Computed values

1. an isolated pair of neutral Si and Ca atoms, lowest electronic state found, relative to the separate atoms: scalar-relativistic PBE0 (remark: not checked against measurements) interaction energy at a separation of 0.45 Å 896.0 eV, interaction energy at a separation of 0.5 Å 666.6 eV, interaction energy at a separation of 0.6 Å 398.8 eV, interaction energy at a separation of 0.7 Å 260.2 eV, interaction energy at a separation of 0.8 Å 179.1 eV, interaction energy at a separation of 0.9 Å 121.9 eV
2. Br/Si(001)-(2×1), Br-covered everywhere but the reaction site, reaction Ge2H6(g) → GeH3* + GeH3* (dissociative adsorption) at the two atoms of one dimer (bare Si and bare Si), 2.36 nm² surface cell: transition-state theory on r2SCAN+rVV10 (remark: this method missed its lab check on barriers; a lower path may exist) log₁₀ of the first-order rate constant for reaction from the adsorbed state, in s⁻¹, at 800 °C 9.1, log₁₀ of the first-order rate constant for reaction from the adsorbed state, in s⁻¹, at 1000 °C 9.6
3. dehydrated a-SiO2 surface carrying free OH groups (1.4 per nm²) alongside strained, exposed Si atoms, Si atom (in H6NSi2; bonded to 3 H and N; one of 2 alike) of reacted trisilylamine (split into H6NSi2 (on Si) and SiH3 (on O)), surface coverage 0.69 nm⁻²: r2SCAN+rVV10 (remark: one small patch, and a learned potential made the glass; the surface is metastable, as it has a lower form; other products may be lower) length of the Si–H bond 1.48 Å, length of the Si–N bond 1.74 Å, Δz above the uppermost heavy atom of the adsorbate-free surface 2.0 Å
4. β-phase Si3N4(0001) covered by 6.0 OH and 6.0 NH per nm², reaction O-H* + Ru(EtCp)2 → O-Ru(EtCp)* + EtCpH (Ru(EtCp)2 = bis(ethylcyclopentadienyl)ruthenium) at a full inhibitor layer of bis(dimethylamino)dimethylsilane (bound by SiMe2(NMe2)2 + H* → SiC4H12N* + C2H7N; 2.0 per nm²), less one molecule per cell,, 1.50 nm² supercell: optB88-vdW//r2SCAN+rVV10 (remark: not checked against measurements; from a constrained structure, not a true saddle; the slab has a lower form) apparent activation energy relative to the separated reactants -0.10 eV, E_a from the adsorbed state 1.32 eV, change in transition-state energy due to the inhibitor (inhibited − uninhibited, most favorable site on each) -0.62 eV
5. Ru (4-1-30) surface (space group P63/mmc), unreconstructed stepped surface, (10-10) terraces with closely spaced top two planes, edge termination second lowest in PBEsol energy, with 5-fold coordinated Ru as its least coordinated atom: RPBE on rescaled PBEsol geometries (remark: not checked against measurements) work function 4.2 eV; vs observed: Ru (hcp, P63/mmc): work function 4.52 eV (photoelectric)
6. phenol adsorbed on bare Co(0001), coverage 1.19 × 10¹⁴ cm⁻², molecular state: vdW-DF2 (remark: the same calculation in r2SCAN+rVV10 missed its lab check) adsorption energy (negative if bound) -0.56 eV
7. gaseous ZnEt(NMe2), name: (dimethylamido)(ethyl)zinc: CCSD(T)//ωB97X-D3(BJ) (remark: not checked against measurements) vertical ionisation energy (VIE) 7.57 eV
8. CH3CH2CH3 on the (111) surface of iridium: rev-vdW-DF2 C–C bond distance in the adsorbate 1.52 Å, C–H bond length in the adsorbate 1.14 Å
9. chlorinated m-HfO2(-111), Cl areal density 9.2 × 10¹⁴ cm⁻², reaction Hf* + 4 Cl* + 2 CO(g) → Hf vacancy + HfCl4(CO)2(g) at a top Hf atom (originally bonded to 4 O and 3 Cl), 1.31 nm² surface cell: rev-vdW-DF2//r2SCAN+rVV10 (remark: not checked against measurements; includes the strain of a crowded layer; may include a rearrangement of the surface) ΔE_rxn per atom removed (overall reaction) 0.26 eV
10. aqueous oxidation of the Ge-Ge bond of Ge(GeH3)(SiH3)(OH)-GeH3 (a cluster model of SiGe) by peracetic acid, +3 explicit H2O, 1 M etchant, 1-step oxidation: LC-ωPBE-D3(BJ)/SMD//B3LYP-D4 (remark: this method missed its lab check; the change with temperature is unreliable; B3LYP-D4 and ωB97M-V disagree, so the saddle may be misplaced; ωB97M-V's barriers for Ge and SiGe are far above those from measured etch rates) log10(k_Eyring/s⁻¹) per bond at 80 °C with 1 mol/L etchant -11.9
11. polar orthorhombic ZrO2 whose cation sites are 6.25% La and 3.12% Ti, with 1.56% of the O sites vacant to compensate, cell and ions relaxed to zero stress, single Zr29La2TiO63 SQS cell, single-domain state, 1 along the long axis, 3 along P measured from the fluorite phase: r2SCAN+rVV10 (remark: not checked against measurements) piezoelectric charge constant d33 -3.2 pm/V, piezoelectric charge constant d31 -3.7 pm/V, piezoelectric charge constant d32 -3.6 pm/V, piezoelectric charge constant d15 -4.6 pm/V, piezoelectric charge constant d24 8.9 pm/V, effective d33,f of a film clamped by its substrate, along c -5.43 pm/V
12. gaseous Zr(OiPr)2, name: diisopropoxozirconium: ωB97X-D3(BJ) (remark: a ground state's spin is unsure) stockholder (Hirshfeld) charge on Zr 0.34 e, Hirshfeld charge on each isopropoxo ligand -0.17 e
13. TiCl2(O2CH)⁻ formation by electron attachment to gas-phase TiCl3(O2CH) with loss of a neutral chlorine atom: B2GP-PLYP-D3(BJ)//ωB97X-D3(BJ) (remark: not checked against measurements) 0 K thermochemical threshold energy 1.84 eV
14. (100) surface of β-ZrF4, reaction Zr* + 4 F* + 3 CH4(g) → Zr vacancy + ZrF(CH3)3(g) + 3 HF(g) at a top Zr atom (originally bonded to 6 F), 1.54 nm² surface cell: ωB97M-V//r2SCAN+rVV10 (remark: r2SCAN+rVV10 missed its lab check on which materials etch) ΔE_rxn per atom removed (overall reaction) 10.77 eV
15. CH2CHCH(ads) → CHCHCH(ads) + H(ads) on Al-terminated RuAl(100): optB88-vdW//rev-vdW-DF2 (remark: the same calculation in rev-vdW-DF2 missed its lab check) reaction barrier measured from the adsorbed reactant 1.34 eV
16. the aqueous cleavage of the Ga-O bond of [Ga(OH)3-OSi(OH)3]⁻ (a cluster model of a silicate of Ga) by OH⁻, 3 further explicit waters, etchant at 1 mol/L, hydrolysis: PBE0-D3(BJ)/SMD//B3LYP-D4 (remark: this method missed its lab check; continuum solvation is poor at so high a charge; includes the metal's uptake of water; the metal may hold too few waters; forms with a further bridge, which can be much lower, were left out) complexation free energy at 25 °C (reactant complex minus separated reactants) -5.0 kJ mol⁻¹, ΔG_TS relative to the free reactants for Ga–O bond scission at 25 °C 36.0 kJ mol⁻¹, free energy of the product complex with respect to the isolated reactants at 25 °C 10.8 kJ mol⁻¹
17. rutile O2Ti, Ta dopant on a Ti site (Ta_{Ti}): DD-RSH-CAM (remark: spin-orbit coupling matters here, and is left out; less sure for a partly filled d or f shell; this method missed its lab check) (0/+) donor level above the valence band 3.40 eV, (0/+) donor level below the conduction band 0.67 eV
18. BN (space group F-43m), F dopant on a N site (F_{N}), charge-neutral: HSE06 (partly with r2SCAN force constants) + T-matrix and Boltzmann transport (remark: the same calculation in r2SCAN missed its lab check; from a small supercell, whose images affect the defect strongly; rough, as a distortion around the defect is nearly unstable) lattice thermal conductivity at room temperature for a defect concentration of 1 × 10¹⁷ cm⁻³ 900 W m⁻¹ K⁻¹, lattice thermal conductivity κ_L (300 K, 1e18 defects/cm³) 870 W m⁻¹ K⁻¹, κ_ph (T = 300 K, n_def = 1 × 10¹⁹ cm⁻³) 718 W m⁻¹ K⁻¹, lattice thermal conductivity (LTC) with 1 × 10^20 defects/cm^3 at room temperature 339 W m⁻¹ K⁻¹, lattice thermal conductivity at room temperature for a defect concentration of 1 × 10²¹ cm⁻³ 93.0 W m⁻¹ K⁻¹
19. GB diffusion of Au in the Σ5 (210)[001] symmetric tilt GB of fcc Cu: PBEsol (remark: the same calculation in r2SCAN missed its lab check) relative energy of substitutional Au, referenced to the most stable Au state there 0.00 eV, energy of substitutional Au paired with an Cu-site vacancy, relative to the lowest-energy Au state there 0.28 eV, ΔE of the Au interstitial or interstitialcy vs. the most stable Au configuration there 0.30 eV
20. Ag (space group Fm-3m), F on Ag's site: PBEsol (remark: not checked against measurements) ΔE_f relative to the most stable F site 0.00 eV
21. Rh(CH2CHCH2)3(g) + 18 H2O(g) → Rh(s) + 9 CO2(g) + (51/2) H2(g): r2SCAN+rVV10//rev-vdW-DF2 (remark: this method missed its lab check, putting depositions too far uphill) E_elec(products) − E_elec(reactants) 9.43 eV, ΔG at 200 °C with each gas at 1 bar -2.89 eV, ΔG at 300 °C with each gas at 1 bar -4.53 eV, ΔG at 400 °C with each gas at 1 bar -6.24 eV
22. cubic CaF2, Li dopant on a Ca site (Li_{Ca}), μ_i = μ_i(pure element) for every species: r2SCAN with HSE06 band edges (remark: not checked against measurements) defect formation energy at mid-gap 4.52 eV, stable charge state q at midgap E_F -1 e
23. H⁺ attached to O at the 180° (010) DW in polar o-phase HfO2 (Pca2_1), with the tetragonal pattern reversed and the polar layers in register, which is locally Pbca, charge +1, defect at (0.25, 0.75, 0.25) of the non-polar parent's cell, 3-fold O site, one defect per 53 Å² of wall, wall moving with oxygen staying in its cation tetrahedron: PBEsol on r2SCAN+rVV10 geometries (remark: not checked against measurements; a lower path may be missing; uncorrected for its images' field, which can attract the wall) ΔE‡ of the domain-wall step through the defect, easier direction 2.315 eV, E_a for the wall step through the defect, harder direction 2.357 eV, overall energy barrier for the domain wall to pass the defect, easier direction 2.343 eV, overall DW propagation barrier across the defect site (harder direction) 2.357 eV
24. amorphous Al2O3 with 7.2×10¹⁴ OH/cm², reaction O-H* + WF6 → O-WF5* + HF at a full inhibitor layer of bis(dimethylamino)dimethylsilane (bound by SiMe2(NMe2)2 + H* → SiC4H12N* + C2H7N; 1.8 per nm²), 1.11 nm² slab cell, gas phase at 10 Pa: transition-state theory on optB88-vdW//r2SCAN+rVV10 (remark: not checked against measurements; from a constrained structure, not a true saddle; one patch of a glass that a learned potential made; the slab has a lower form; the top may be a constrained point on the way into the layer; with estimated vibrations) lg(k/s⁻¹) for the reaction starting from the adsorbed state, 400 °C 7.5